Formula & Symmetry & System & Theory & Remark & Result \\
\hline
W2AuAl5 & P4/mmm & Li substituting for Au, 1 in 4 & RPBE & doubtful: it includes the strain energy of another functional's geometry & substitution energy -0.48 eV \\
ordered Ge$_{0.75}$Si$_{0.25}$ & R3m & point defect Ga$_{\mathrm{Ge}}$ (next to 1 Ge and 3 Si), 1 out of 21 & LDA & doubtful & substitution energy 0.40 eV \\
(10$\bar{1}$0) CuCo$_2$ surface & P$\bar{3}$m1 & 4.3 Å thick layer & PBEsol & - & mean distance to the nearest neighbour 2.332 Å; distance between the film's outermost nuclei 3.085 Å; shortest distance between two atoms 2.264 Å \\
GeBi$_2$Sb$_2$Te$_7$ & P3m1 & point defect Sn$_{\mathrm{Sb}}$ (site 1 of 2), 1 out of 6 & LDA & - & calculated widest gap near the Fermi level 0.307 eV; calculated gap between filled and empty levels 0.000 eV \\
ordered Hf$_{0.5}$Ti$_{0.5}$SiO$_4$ & Imm2 & - & PBEsol & - & density 5.894 g/cm³; mean distance to the nearest neighbour 1.800 Å; lattice constant a 6.199 Å; lattice constant b 6.367 Å; lattice constant c 5.861 Å; mean distance from Si to its 6 nearest neighbours 1.829 Å \\
W2CrReO12 & I4/mmm & - & PBE & - & transverse speed of sound in a polycrystal 4.421 km/s; elastic Debye temperature 618.5 K \\
(11$\bar{2}$0) 2H-AlP surface & - & 9.7 Å thick layer & SevenNet-0 (machine-learned potential) & - & surface energy 0.78 J/m2 \\
(100) Ga$_3$P$_2$As surface & I$\bar{4}$m2 & 7.8 Å thick layer & SCAN & - & calculated band gap 1.28 eV \\